Calculated properties

According to r²SCAN+SOC, Pt2VSe4Te2 [No. 12] has a density of states within about 0.2 eV of the Fermi level of 0.321 states/eV per atom, a largest spin moment on one atom of 1.801 μB and a largest orbital moment on one atom, in size of 0.044 μB.

According to r²SCAN+D3(BJ)-ATM, AuAg2In [I4/mmm] has a volume of 18.1 Å³ per atom.

At the HSE12 level, Hg2PbTeSSe [No. 4] shows a theoretical band gap of 2.01 eV.

At the DD-r²SCANH level, AlIn3P3Sb [No. 8] (on the lattice of Ga3AlP3Sb) shows a theoretical smallest direct gap of 1.455 eV.